Simulation summary

In2Al3Sb2As3 (R3m), at 2 GPa by r²SCAN => atomic volume 27 Å^3/atom
tetragonal Mg2SnSiN4 (I-4), -2% isotropic strain within the (001) plane by GGA-PBEsol => atomic volume 12 Å^3/atom